Simulation summary

NSe2O (P-1); r2SCAN+D3(BJ); cell parameter a 4.161 Å; lattice parameter b 7.874 Å; c-axis lattice parameter 10.39 Å; density 4.016 g/cm³; mean nearest-neighbor separation 1.711 Å; min. N–1NN distance 1.714 Å
LiPbSb (P4/nmm); GGA-PBEsol; cell parameter a 4.659 Å; c-axis lattice parameter 6.903 Å; density 7.444 g/cm³; mean nearest-neighbor separation 2.918 Å